{"compound": "solid Pt(C9H12F6NO2)2 (C9H12F6NO2 has SMILES COCCN=C(C)CC([O-])(C(F)(F)F)C(F)(F)F)", "system": "molecular crystal, space group P-1, 1 formula unit per primitive cell, hypothetical packing copied from the Pd analogue", "method": "rev-vdW-DF2", "mean Pt–O bond distance [Å]": 2.035, "mean Pt–N bond distance [Å]": 2.027, "nearest F–H distance between neighboring molecules [Å]": 2.43, "smallest intermolecular H–H separation [Å]": 2.27, "smallest intermolecular C–C separation [Å]": 3.41, "nearest Pt–C distance between neighboring molecules [Å]": 4.04}